When a (010)-cut slab of CaSb2 (roughly 9 Å in thickness, outermost Ca sites occupied by Eu) is calculated with PBE+U, the total magnetic moment per atom is 1.16 μ_B/atom. When a substitutional In impurity at the Al site (next to 8 Al, 1 Nb and 3 Ti) in monoclinic Al6NbTi in C2/m (on 1 of 18 sublattice sites) is calculated with DFT-PBE, the electronic density of states near the Fermi level (within about 0.4 eV) is 0.321 states/eV per atom.